Crystal; Space group; Case; Method; Remark; Result
Pb2MgSnTe4; R3m, No. 160; (11-20) biaxial strain, ε = +2%; CHGNet 0.3.0 (machine-learned potential); -; "E_strain -0.897 meV per atom; direction-averaged in-plane stress σip (positive for tension) 0.051 GPa"
K2Na2OSe; P4mm, No. 99; (100) biaxial strain, ε = -1.6%; GGA-PBEsol; -; "E_strain 2.337 meV per atom; direction-averaged in-plane stress σip (positive for tension) -1.084 GPa"
rock-salt ZnO; Fm-3m; -1.5% uniaxial strain along [111], other dimensions held; PET-OMat-S (machine-learned potential); -; "E_strain 1.946 meV per atom; uniaxial normal stress (compression negative) -4.062 GPa"
pyrite-type stannic oxide; Pa-3, No. 205; under +0.75% shear between [110] and [001]; LDA; -; "E_strain 0.235 meV per atom; τ_shear 0.879 GPa"
LiY2AuO2Te2; P-4m2, No. 115; under uniaxial strain of +2.4% in the [100] direction; LDA; -; "E_strain 3.865 meV per atom; uniaxial normal stress (compression negative) 2.809 GPa"
cubic aluminum antimonide; -; (111) biaxial strain, ε = -2%; PBEsol+SOC; -; "E_strain 8.817 meV per atom; direction-averaged in-plane stress σip (positive for tension) -2.436 GPa"
MgCd2HgSe4; I-42m; +1.2% biaxial strain in the (001) plane; r²SCAN; -; "E_strain 1.045 meV per atom; direction-averaged in-plane stress σip (positive for tension) 0.487 GPa"
K2NiF4-type barium orthostannate; -; under uniaxial strain of +4.5% in the [100] direction; PET-MAD-S 1.6 (machine-learned potential); -; "E_strain 14.79 meV per atom; uniaxial normal stress (compression negative) 6.035 GPa"
CuAgZnGeS4; I-4, No. 82; under +1.12% shear between [110] and [001]; r²SCAN+D3(BJ); -; "E_strain 0.276 meV per atom; τ_shear 0.404 GPa"
BaSrSe2O6; R-3; +1.5% uniaxial strain along [1-100], other dimensions held; GGA-PBEsol; -; "E_strain 1.252 meV per atom; uniaxial normal stress (compression negative) 1.505 GPa"
chalcopyrite silver aluminium selenide; I-42d, No. 122; under uniaxial strain of +2% in the [100] direction; r²SCAN+D4; -; "E_strain 1.085 meV per atom; uniaxial normal stress (compression negative) 0.732 GPa"
cubic double perovskite strontium aluminum niobate; -; under uniaxial strain of +0.8% in the [110] direction; GGA-PBEsol; -; "E_strain 0.655 meV per atom; uniaxial normal stress (compression negative) 2.233 GPa"
Ga3AlPAs3; Pmm2; -0.75% uniaxial strain along [010]; GGA-PBEsol; -; "E_strain 0.457 meV per atom; uniaxial normal stress (compression negative) -0.889 GPa"
NaIn3P2Te2; P-4m2; -1% biaxial strain in the (001) plane; r²SCAN; -; "E_strain 1.233 meV per atom; direction-averaged in-plane stress σip (positive for tension) -0.639 GPa"
rhombohedral LaAlO3; R-3c; +1.5% shear strain between [1-100] and [11-20]; PBEsol+D3(BJ); -; "E_strain 0.553 meV per atom; τ_shear 1.406 GPa"
Pb2SnSe2Te; P-3m1, No. 164; (10-10) biaxial strain, ε = +1.5%; rev-vdW-DF2; -; "E_strain 3.196 meV per atom; direction-averaged in-plane stress σip (positive for tension) 1.063 GPa"
selenium; P3121, No. 152; under +0.75% shear between [11-20] and [0001]; rev-vdW-DF2; -; "E_strain 0.145 meV per atom; τ_shear 0.253 GPa"
SrGa4O7; C2/c, No. 15; under uniaxial strain of -0.8% in the [001] direction; r²SCAN+D4; -; "E_strain 0.413 meV per atom; uniaxial normal stress (compression negative) -1.165 GPa"
ScAuAg; I4mm, No. 107; uniaxially strained by +2% along [110], zero transverse strain; PET-MAD-S 1.6 (machine-learned potential); -; "E_strain 4.228 meV per atom; uniaxial normal stress (compression negative) 3.536 GPa"
CdBe7S5Se3; P3m1, No. 156; (0001) biaxial strain, ε = +0.5%; r²SCAN; -; "E_strain 0.481 meV per atom; direction-averaged in-plane stress σip (positive for tension) 0.913 GPa"
In3Ga4P6As; R3m; -1.5% biaxial strain in the (0001) plane; MACE-MPA-0+D3(BJ) (machine-learned potential); -; "E_strain 4.894 meV per atom; direction-averaged in-plane stress σip (positive for tension) -2.312 GPa"
monoclinic InSe; C2/m; +3.38% shear strain between [010] and [100]; r²SCAN+D3(BJ); -; "E_strain 2.366 meV per atom; τ_shear 0.832 GPa"
BiSeO; I4/mmm, No. 139; under uniaxial strain of +2% in the [001] direction; GGA-PBEsol; -; "E_strain 2.241 meV per atom; uniaxial normal stress (compression negative) 1.887 GPa"
Pb2CdSn2S5; R-3m, No. 166; (0001) biaxial strain, ε = -1.5%; r²SCAN; -; "E_strain 3.239 meV per atom; direction-averaged in-plane stress σip (positive for tension) -1.426 GPa"
Ba3Sr3As2PBr3; Cm, No. 8; (010) biaxial strain, ε = +1.2%; SevenNet-0 (machine-learned potential); -; "E_strain 1.372 meV per atom; direction-averaged in-plane stress σip (positive for tension) 0.491 GPa"
InPS3Se; P1, No. 1; under uniaxial strain of +3% in the [001] direction; PET-OMAD-S+D3(BJ) (machine-learned potential); -; "E_strain 2.423 meV per atom; uniaxial normal stress (compression negative) 1.121 GPa"
monoclinic copper germanium sulfide; Cc, No. 9; under uniaxial strain of +0.8% in the [001] direction; r²SCAN+D3(BJ); -; "E_strain 0.348 meV per atom; uniaxial normal stress (compression negative) 0.777 GPa"
Sc2ZnAl3; R-3m; +1.5% biaxial strain in the (0001) plane; PET-OMat-S (machine-learned potential); -; "E_strain 4.470 meV per atom; direction-averaged in-plane stress σip (positive for tension) 2.605 GPa"
Lu2BiSbO6; R3; +1% biaxial strain in the (0001) plane; r²SCAN; doubtful; "E_strain 1.630 meV per atom; direction-averaged in-plane stress σip (positive for tension) 1.796 GPa"
MgZn4Se2Te3; I-4m2, No. 119; under uniaxial strain of -2.4% in the [001] direction; SevenNet-l3i5 (machine-learned potential); -; "E_strain 1.325 meV per atom; uniaxial normal stress (compression negative) -0.606 GPa"
delta-AuSn; -; under uniaxial strain of +2% in the [1-100] direction; SevenNet-l3i5 (machine-learned potential); -; "E_strain 1.145 meV per atom; uniaxial normal stress (compression negative) 0.777 GPa"
In2TeS; Pmn21, No. 31; uniaxially strained by +2% along [001], zero transverse strain; PET-OMat-S (machine-learned potential); -; "E_strain 3.059 meV per atom; uniaxial normal stress (compression negative) 1.510 GPa"